At the PET-MAD-S 1.6 (machine-learned potential) level, the (010) surface of Cd2ZnS2Se [Cm] (6.0 Å film) shows a surface energy per unit area of 0.46 J/m2.
At the GGA-PBE level, TiSi$_{3}$C$_{4}$ [P3m1, trigonal] shows a hole eff. mass (directional harmonic avg.) of 0.719 m₀, an arithmetic mean of the Voigt and Reuss shear moduli of 96.92 GPa, a modulus of elasticity (Hill average) of 249.5 GPa, a c$_{11}$ of 402.5 GPa and a c$_{12}$ of 103.5 GPa.
According to GGA-PBEsol, Sn$_{2}$SiGeS$_{4}$Se$_{4}$ [C2, monoclinic] has an aggregate compressional wave velocity V$_{P}$ of 2.766 km/s, an aggregate shear-wave velocity V$_{S}$ of 1.596 km/s and a Debye temperature from elastic constants of 176.5 K.
According to DFT-LDA, the (010) face of MgZn$_{3}$O$_{4}$ [Cm, monoclinic] (t$_{film}$ = 8.1 Å) (remark: doubtful: it includes the strain energy of another functional's geometry) has a surface energy per unit area of 1.50 J/m2.